PBEsol on r2SCAN geometries predicts that solute Nb atoms in ZrSi2 in Cmcm, orthorhombic (chemical potentials bounded by the elemental phases or spontaneous vacancy formation, competing compounds not considered) (remark: the same calculation in r2SCAN missed its lab check) has a Zr-rich equilibrium activation enthalpy of diffusion via V_Zr, with its most stable site as the zero of energy of 9.42 eV and a Si-rich equilibrium activation enthalpy of diffusion via V_Zr, with its most stable site as the zero of energy of 6.69 eV.